formula & symmetry & system & functional & result & measured \\
\hline
SnSi4C & P3m1 & biaxially strained by +1.6% in the (0001) plane & r2SCAN & a-axis lattice constant 3.781 Å; c-axis length 9.334 Å; density 3.492 g/cm³; avg. NN distance rNN 2.199 Å; shortest Si nearest-neighbour distance 1.906 Å; maximum first-shell bond length around silicon 2.573 Å & - \\
SnGe3SSe3 & Pmm2 & at 8 GPa & PBEsol & a-axis lattice constant 3.827 Å; unit cell dimension b 5.442 Å; c-axis length 7.675 Å; density 6.291 g/cm³; avg. NN distance rNN 2.666 Å; shortest Se nearest-neighbour distance 2.664 Å & - \\
wurtzite InN & P63mc & -0.8% biaxial strain in the (0001) plane & LDA & a-axis lattice constant 3.470 Å; c-axis length 5.692 Å; density 7.206 g/cm³; avg. NN distance rNN 2.126 Å; shortest N nearest-neighbour distance 2.126 Å; maximum first-shell bond length around nitrogen 2.137 Å & unstrained InN (P63mc): a = 3.533, c = 5.692 Å, density 6.89 g/cm³ (298 K, Archimedean displacement) \\
TaGaBa4O8 & C2/m & - & PBE & a-axis lattice constant 14.06 Å; unit cell dimension b 4.091 Å; c-axis length 8.316 Å; density 6.745 g/cm³; avg. NN distance rNN 2.230 Å; conventional unit-cell parameter β 107.2 degrees & - \\